First-principles data

When Co3Ni2Si10 (C2/m) (-2% uniaxial strain along [100]) is calculated with PBEsol, the atomic volume is 12 Å³ per atom.

When TiFeAs (P-62m) is calculated with r2SCAN, the net magnetization is 0.5 μB per atom.

We ran LDA on cubic NiScP (F-43m, no. 216) and found that its isotropic Poisson ratio (VRH) is 0.272, its isotropic aggregate VP is 7.376 km s⁻¹, its transverse sound velocity vt of the polycrystalline aggregate is 4.126 km s⁻¹ and its Debye characteristic temperature from elastic data is 562.7 K.

We ran PBE on w-boron nitride (P63mc, no. 186) and found that its computed bandgap is 5.2 eV. In the lab, BN (h-BN, P63/mmc) shows a band gap of 5.97 eV (approximate).

When NiSi2 (Fm-3m) (-4.5% uniaxial strain along [001]) is calculated with GFN1-xTB (tight binding), the lowest optical phonon frequency at Γ (imaginary shown as negative) is 146.5 cm⁻¹.

When tetragonal SnSiO4 (I-4, no. 82) is calculated with LDA (remark: doubtful: it includes the strain energy of another functional's geometry), the E_form is -2.3 eV per atom.

When tetragonal SnTiSr2O6 (I4/m, no. 87) (-3% biaxial strain in the (100) plane) is calculated with PBEsol, the atomic volume is 12 Å³ per atom.

When trigonal Cd2BaCSe (P3m1, no. 156) (+2% biaxial strain in the (0001) plane) is calculated with PBEsol (remark: doubtful: so small a gap may close between the k-points), the computed bandgap is 0.0 eV.